First-principles data

Crystal & Symmetry & Case & Method & Remark & ²⁹Si Fermi contact term [MHz] & ²⁹Si dipolar hyperfine coupling T (A∥ = a$_{iso}$ + 2T) [MHz] \\
\hline
4H-silicon carbide & #186 & nearest-neighbor Be$_{\mathrm{Si}}$–Ti$_{\mathrm{Si}}$ pair, 4H polytype, charge -1, spin 1/2, on the hexagonal site of Si and the quasi-cubic site of Si, about C1 symmetry, nucleus: Si with 4 C at 1.86 to 1.90 Å, 1.86 Å from the atom with the most spin, the highest in isotropic coupling's size of 3 such & HSE06 & the isotropic part lacks core polarization & 27.5 & -0.88 \\